Calculated properties

Within r²SCAN, cubic Mg6PbO8 [#225] is found to have an E_f of -2.51 eV/atom. hexagonal Y3RuPb3Ge2 [#189] was studied in PET-MAD-S 1.6 (machine-learned potential), where its E_f equals -0.54 eV/atom. Within MACE-MPA-0 (machine-learned potential), hexagonal AgSn [#191] is found to have an E_f of 0.09 eV/atom. tetragonal Pb2HFBr2 [#115] was studied in GGA-PBEsol (remark: doubtful: it relaxed to a cell whose proportions differ from the given one's by over 8%), where its E_f equals -1.04 eV/atom. Within HSE, tetragonal K2BaIrO4 [#119] is found to have an E_f of -1.60 eV/atom. Within HSE, rhombohedral W5Al2C3 [#166] is found to have an E_f of 0.11 eV/atom. rhombohedral ScPd2Ga4 [#166] was studied in rVV10 (remark: doubtful: it includes the strain energy of another functional's geometry), where its E_f equals -0.54 eV/atom. Within GGA-PBEsol, orthorhombic Nb5Ga6 [#65] is found to have an E_f of -0.27 eV/atom. Ca4Se3 [R-3m] was studied in r2SCAN+D3(BJ), where its E_f equals -1.97 eV/atom. Within WC, rhombohedral Y2CoCrO6 [#148] (remark: doubtful: it includes the strain energy of another functional's geometry) is found to have an E_f of -2.71 eV/atom. monoclinic Pb2HgTe2Cl2 [#12] was studied in HSE (remark: doubtful: it relaxed to a cell whose proportions differ from the given one's by over 8%), where its E_f equals -0.60 eV/atom. Within AM05, monoclinic Ti6VAl5 [#10] (remark: doubtful: it includes the strain energy of another functional's geometry) is found to have an E_f of -0.33 eV/atom. Within r2SCAN+rVV10, trigonal HfSn2PtSe8 [#156] is found to have an E_f of -0.72 eV/atom. monoclinic Mg2BeHg9S6Te6 [#8] was studied in r²SCAN, where its E_f equals -0.38 eV/atom. AuPd2SnBi [P3m1] was studied in HSE (remark: doubtful: it includes the strain energy of another functional's geometry), where its E_f equals -0.08 eV/atom. tetragonal CuZnO2 [#141] was studied in DFT-LDA (remark: doubtful: it includes the strain energy of another functional's geometry), where its E_f equals -1.16 eV/atom. Within GGA-PBEsol, tetragonal Cs2KWBrCl5 [#107] is found to have an E_f of -1.39 eV/atom. Within GGA-PBEsol, FeCo9Pd2 [P3m1] is found to have an E_f of 0.08 eV/atom. Ag2HgSiSTe3 [Cm] was studied in HSE (remark: doubtful: it includes the strain energy of another functional's geometry), where its E_f equals -0.25 eV/atom. Within r2SCAN+SOC, monoclinic AlMo [#12] is found to have an E_f of -0.17 eV/atom. Within GGA-PBEsol, trigonal Ba3SrSn2O6 [#164] is found to have an E_f of -2.32 eV/atom. Within MS-PBEl, CrMn2Ir [Fm-3m] (remark: doubtful) is found to have an E_f of -0.27 eV/atom. Within SevenNet-0 (machine-learned potential), tetragonal BaSrZrTaO6 [#129] is found to have an E_f of -3.08 eV/atom. cubic Cr4AgZnSe8 [#216] was studied in HSE, where its E_f equals -0.77 eV/atom.